[PBEsol] atomic Al adsorbed on the Y-terminated (100) surface of Al₂Y (Strukturbericht C15), ideal bulk truncation, energetically most favorable termination (remark: not checked against measurements; this ideal face wouldn't be stable in equilibrium): effective formation energy (stoichiometric bulk reference, 300 °C) = 0.26 eV
[r2SCAN] m-HfO₂, (Oᵢ + Hᵢ) complex, charge +1, at a 3-fold site of O, C1 symmetry, atom: the defect's O, with 1 O and 3 Hf as neighbours: highest local vibrational mode (LVM) frequency with only this atom allowed to move = 665 cm⁻¹, single-atom vibrational frequency along the axis of intermediate stiffness with all other atoms frozen = 444 cm⁻¹, lowest principal Einstein frequency of the atom with the rest of the lattice held fixed = 246 cm⁻¹
[ωB97M-V//ωB97X-D3(BJ)] gaseous TiCp2Cl, name: chlorobis(cyclopentadienyl)titanium: titanium 3d content of the orbital vacated by vertical electron removal = 87 %, carbon 2p content of the orbital vacated by vertical electron removal = 5 %, RMS radius of the orbital vacated by vertical ionization = 1.2 Å
[PBEsol ΔSCF on r2SCAN+rVV10 geometries] amorphous SiO₂ with 4.1 Si-CH₃ groups/nm², Co atom (in a molecule with no bond to the surface; bonded to 5 C and Co; one of 2 alike) of intact adsorbed dicobalt hexacarbonyl tert-butylacetylene, θ = 0.69 nm⁻² (remark: not checked against measurements; one small patch, and a learned potential made the glass; less sure for a transition metal in a compound): core-level Co 2p3/2 binding-energy shift (relative to Co bonded to 5 C and Co in gaseous CCTBA) = -0.96 eV
[transition-state theory on rev-vdW-DF2//r2SCAN+rVV10] (2×1)-O/W(110) with 1/2 ML of O at 3-fold sites, reaction Hf(NEtMe)4 → Hf(NEtMe)3* + NEtMe* (Hf(NEtMe)4 = tetrakis(ethylmethylamido)hafnium), 1.13 nm² slab cell, gas phase at 10 Pa (remark: this method missed its lab check on sticking probabilities; crowded by its periodic images): Arrhenius activation energy referenced to the adsorbed state at 250 °C = 0.08 eV, log10(k/s⁻¹) from the adsorbed state at 250 °C = 12.0, log10 of the reverse rate constant in s⁻¹ at 250 °C = 3.9, log10(forward TOF / s⁻¹) at 250 °C, without the back reaction = 4.1
[PBEsol (partly with r2SCAN force constants) + T-matrix and Boltzmann transport] corundum (Al₂O₃), substitutional vanadium impurity at the Al site, defect density 1e20 cm-3, -1 charge state, 3 unpaired spins, electron-phonon scattering not included (remark: the same calculation in r2SCAN missed its lab check on dopants that give free carriers; the defect's scattering is probably a little low; leaves out scattering by the defect's spin or reorientation): in-plane (⊥ c) lattice thermal conductivity at room temperature = 32.0 W/(m K), lattice contribution to the thermal conductivity in the c direction at room temperature = 32.0 W/(m K)
[B2GP-PLYP-D3(BJ)//ωB97X-D3(BJ)] gas-phase ion-pair formation e⁻ + Mo(NtBu)(OH)2 → Mo(NtBu)(OH)⁺ + OH⁻ + e⁻ (remark: not checked against measurements; a ground state's spin is unsure; spin-contaminated): thermochemical threshold at 0 K = 9.63 eV
[r2SCAN] Zn-doped GaAs (F-43m, 6.25% of Ga sites substituted, 1.4×10²¹ cm⁻³), periodic arrangement of neutral dopant atoms, cell size and shape as in the undoped r2SCAN bulk: average linear lattice strain if the cell were allowed to relax = -0.074 %, lattice strain Δa/a0 normalised by the number of dopant atoms per unit volume = -0.54 Å^3
[ωB97M-V//ωB97X-D3(BJ)] gas-phase reaction P(OH)⁻ → P⁻ + OH (remark: not checked against measurements): energy change on dissociation at 0 K = 3.66 eV
[HSE06+rVV10 on r2SCAN+rVV10 geometries] one Pb atom on free-standing graphene with a single C vacancy whose 3 rim atoms are replaced by N (remark: the same calculation in r2SCAN+rVV10 missed its lab check): binding strength at the deepest site, measured from the isolated atom (positive if bound) = 3.88 eV, saddle-point energy for passing through, measured from the free-atom limit = 2.40 eV, energy of the most strongly bound site measured from the adatom state on the pristine sheet = -3.42 eV, ΔETS for passing through the sheet (ref. adatom on pristine sheet) = 2.85 eV
[r2SCAN] Ru [P6₃/mmc, #194], free-standing [0001] NW (diameter 0.64 nm), 10 atoms per period (remark: magnetic here, unlike the bulk, perhaps spuriously): largest local magnetic moment on any atom = 1.87 Bohr magnetons, minimum local magnetic moment (negative if antiparallel to the largest) = -1.29 Bohr magnetons, net magnetic moment per 10-atom cell (sum of atomic moments) = 3.04 Bohr magnetons
[LAK + defect scattering theory] Al2 Cu1 [I4/mcm, #140], Ti_Al (remark: not checked against measurements): orientationally averaged specific residual resistivity (dilute limit) = 11.2 μΩ cm per at.%
[rev-vdW-DF2//r2SCAN+rVV10] amorphous MoO₃ slab with a surface OH density of 4.1 per nm², modeling the native oxide on molybdenum, tetrakis(dimethylamido)hafnium adsorbed on a full inhibitor layer of acetylacetone (enol) (bound by Hacac + OH* → C5H7O2* + H2O; 4.1 per nm²), less one molecule per cell,, simulation cell cross-section 1.46 nm² (remark: not checked against measurements; includes a rearrangement of the surface; one patch of a glass that a learned potential made; the inhibitor has turned some surface atoms into loose molecules, and may etch): ΔE_ads for the molecularly adsorbed state (negative = stable) = -1.00 eV
[HSE06 on r2SCAN geometries] a-InGaZnO (In:Ga:Zn = 2:1:1), O atom (bonded to 3 In and 1 Ga; 2.46 Å from the defect) at interstitial H (charge +1; as a hydroxyl; nearest metals Zn at 2.4 Å, Ga at 2.5 Å, In at 2.6 Å, In at 2.7 Å and In at 2.7 Å) (remark: such values missed their lab check; a learned potential made the glass; the sign means little, as η is near 1): ¹⁷O QCC (C_Q) = -3.21 MHz
[PBEsol + Boltzmann transport with a constant mean free path] Ca1 Pb1 [P4/mmm, #123], geometry optimized at the r²SCAN level (remark: the same calculation in r2SCAN missed its lab check; the lattice has imaginary phonons at 295 K in one or more functionals; the mean Hall coefficient's sign depends on the scattering that is assumed; so anisotropic that a polycrystal's value can lie far from the mean): 1/(e·abs(mean RH)) at 295 K = 4.19 ×10²² cm⁻³, Hall mobility per nm of mean free path at 295 K = 1.03 cm² V⁻¹ s⁻¹
[r2SCAN] interstitial H near the interface of pseudomorphic Si0.5Ge0.5 on Si(001), 8.1 Å into the Si0.5Ge0.5 from interface 1, bonded to 1 Ge + 1 Si at charge +1, bonded to 1 Si at charge -1 (remark: one site in one model; the same calculation in HSE06 missed its lab check): energy of the +1/-1 transition level relative to the valence-band edge of Si₀.₅Ge₀.₅ = 0.06 eV